First-principles data

Si(100) 2×1 with both atoms of every dimer bearing one H, etch step (*O)2(*SiH)SiH + HCl(g) → (*O)2SiHCl + *SiH2 (HCl breaking the Si-Si dimer bond; O inserted in two of its back bonds), A = 1.18 nm² per surface cell by RPBE//r²SCAN+rVV10 (remark: not checked against measurements) → adsorption energy before reaction (negative if bound) 0.08 eV, reaction energy (from the separated reactants to the product) -1.03 eV